According to r²SCAN, MoZn3 (Pm-3m) has a crystal density of 8.66 g/cm^3, a decomposition energy (negative if stable) of -42 meV per atom, a cohesion energy of 2.59 eV/atom and a DOS at E<sub>F</sub> of 0.21 per eV per atom. At the r²SCAN level, Lu<sub>2</sub>TiO<sub>5</sub> (P2<sub>1</sub>/c) (non-spin-polarized) shows a crystal density of 8.41 g/cm^3 and a cohesion energy of 7.11 eV/atom. According to r²SCAN, ThCr2Si2-type BaPd<sub>2</sub>As<sub>2</sub> has a crystal density of 7.80 g/cm^3, a decomposition energy (negative if stable) of 25 meV per atom, a cohesion energy of 4.02 eV/atom and a DOS at E<sub>F</sub> of 0.42 per eV per atom. According to r²SCAN, Sc<sub>2</sub>B (P-6m2) has a crystal density of 3.23 g/cm^3, a decomposition energy (negative if stable) of 20 meV per atom, a cohesion energy of 5.18 eV/atom and a DOS at E<sub>F</sub> of 0.55 per eV per atom. According to r2SCAN+rVV10, Ge<sub>4</sub>S<sub>7</sub>F<sub>2</sub> (C2) has a crystal density of 3.14 g/cm^3 and a cohesion energy of 3.84 eV/atom. At the r²SCAN level, Mg13Sn3B7 (P-3) shows a crystal density of 3.18 g/cm^3, a cohesion energy of 3.35 eV/atom and a DOS at E<sub>F</sub> of 0.244 per eV per atom. According to r2SCAN+rVV10, orthorhombic BiIr2O7 (Imma, orthorhombic) has a crystal density of 9.29 g/cm^3, a decomposition energy (negative if stable) of 61 meV per atom, a cohesion energy of 4.67 eV/atom and a DOS at E<sub>F</sub> of 0.24 per eV per atom. At the r²SCAN level, Sc2InN3 (P4/nmm) (no spin) shows a crystal density of 4.33 g/cm^3, a cohesion energy of 5.51 eV/atom and a DOS at E<sub>F</sub> of 0.176 per eV per atom. According to r²SCAN, NbCrPt<sub>5</sub> (Amm2) has a crystal density of 17.50 g/cm^3, a decomposition energy (negative if stable) of 14 meV per atom, a cohesion energy of 6.05 eV/atom and a DOS at E<sub>F</sub> of 0.53 per eV per atom. At the r²SCAN level, Mg3ScAlN4 (P21/c) shows a crystal density of 3.18 g/cm^3, a decomposition energy (negative if stable) of 16 meV per atom and a cohesion energy of 4.89 eV/atom. According to r²SCAN, V<sub>2</sub>Ru<sub>3</sub>Si (P-3m1) has a crystal density of 9.24 g/cm^3, a decomposition energy (negative if stable) of 15 meV per atom, a cohesion energy of 6.01 eV/atom and a DOS at E<sub>F</sub> of 0.70 per eV per atom. At the r²SCAN level, MnNiAs (Pnma) shows a crystal density of 7.53 g/cm^3, a decomposition energy (negative if stable) of 17 meV per atom, a cohesion energy of 3.98 eV/atom and a DOS at E<sub>F</sub> of 0.24 per eV per atom. According to r²SCAN, K<sub>2</sub>NaMnH<sub>6</sub> (Fm-3m) has a crystal density of 1.98 g/cm^3, a decomposition energy (negative if stable) of 4 meV per atom, a cohesion energy of 2.23 eV/atom and a DOS at E<sub>F</sub> of 0.16 per eV per atom. According to r²SCAN, RbAgF<sub>3</sub> (Pm-3m) has a crystal density of 5.05 g/cm^3, a decomposition energy (negative if stable) of -31 meV per atom, a cohesion energy of 3.30 eV/atom and a DOS at E<sub>F</sub> of 0.28 per eV per atom. According to r2SCAN+rVV10, Ir<sub>2</sub>OS<sub>3</sub> (Pbca) has a crystal density of 9.27 g/cm^3, a decomposition energy (negative if stable) of 86 meV per atom and a cohesion energy of 5.12 eV/atom. According to r2SCAN+rVV10, InSnSiN<sub>3</sub> (Pnma) has a crystal density of 5.94 g/cm^3, a decomposition energy (negative if stable) of 94 meV per atom and a cohesion energy of 4.70 eV/atom.